Simulation summary

compound, symmetry, system, theory, remark, result
gaseous (tert-butylimido)tris(ethylmethylamido)tantalum (Ta(NtBu)(NEtMe)3), -, "C atom (bonded to N and 3 C), gas phase, single molecule", r2SCAN+rVV10, -, interatomic distance between bonded C and N atoms 1.43 angstrom; r(C-C) 1.53 angstrom
BN, F-43m, "C on B's site next to C on B's site, charge +1, Cs symmetry", r2SCAN meta-GGA, -, smallest bond length r(C–N) at the defect centre 1.420 angstrom; mean bond length d_C–N over 3 bonds of the defect C whose shortest bond to N is the longer of the two 1.455 angstrom; total spin magnetic moment 1 μ_B
beta-Ga₂O₃, "C2/m, no. 12", "C(O)-N(O), defect charge +3, O site with CN = 3, C1 point symmetry", r2SCAN meta-GGA, the structure may be metastable in r2SCAN, carbon–nitrogen bond distance in the defect center 1.288 angstrom; total spin magnetic moment 0 μ_B
amorphous SiO₂ bearing 4.1 OH groups per square nanometer, -, "C atom (in C4H12NSi; bonded to N and 3 C) of the adsorbed product of the step O-H* + SiH2(NHtBu)2 → O-SiH2(NHtBu)* + tBuNH2, coverage = 0.69/nm2", r2SCAN+rVV10, "one small patch, and a learned potential made the glass; the surface is metastable, as it has a lower form; the product may have lower forms", interatomic distance between bonded C and N atoms 1.50 angstrom; shortest C–C bond 1.52 angstrom; largest bonded C–C distance 1.53 angstrom; height relative to the topmost heavy atom of the surface before adsorption 0.5 angstrom
β-Si₃N₄, "P6₃/m, no. 176", "B(Si)-C(N), charge state +2, C1 symmetry", r2SCAN meta-GGA, -, carbon–nitrogen bond distance in the defect center 1.342 angstrom; mean B–N distance (defect B to 3 N neighbours) 1.487 angstrom; total spin magnetic moment 0 μ_B
wurtzite AlN, "P6₃mc, no. 186", "Cᵢ defect, charge state -2, Cs symmetry", RPBE at r2SCAN's lattice, -, carbon–nitrogen bond distance in the defect center 1.538 angstrom
clean monoclinic HfO₂(-111) surface, -, "C atom (in C4H10N; bonded to N and 3 C) of reacted SiH2(NHtBu)2 (split into C4H12NSi (on Hf and O) and C4H10N (on Hf)), coverage = 0.76/nm2", r2SCAN+rVV10, other products may be lower, interatomic distance between bonded C and N atoms 1.47 angstrom; r(C-C) 1.53 angstrom; height relative to the topmost heavy atom of the surface before adsorption 2.1 angstrom
clean W(110) surface, -, "C atom (bonded to 2 N, and to 3 W of the surface) of intact adsorbed 1,3-dimethylimidazol-2-ylidene, coverage = 0.88/nm2", r2SCAN+rVV10, -, interatomic distance between bonded C and N atoms 1.47 angstrom; d_min(C_ads–W_surf) 2.11 angstrom; length of the longest bond from carbon to surface tungsten 2.44 angstrom; height relative to the topmost heavy atom of the surface before adsorption 1.6 angstrom